Simulation summary

Within PBEsol, oxygen at the nitrogen position (next to 6 Nb) in TaNb3N4 in P-6m2 (doped with 6.25% oxygen) is found to have a density of states within about 0.4 eV of the Fermi level of 0.182 states/eV per atom. Within PBEsol, Ba3SrCl8 in Pm-3m is found to have a mean electronic relative permittivity of 3.042, a long-wavelength refractive index (mean over directions) of 1.744 and a birefringence (extraordinary less ordinary index) of 0.000. zincblende SiSn was studied in PET-OMAD-S (machine-learned potential), where its volume equals 26.9 Å³/atom. Within PBE, Ni3Sn2Sb2 in C2/m is found to have a density of states within about 0.2 eV of the Fermi level of 0.396 states/eV per atom.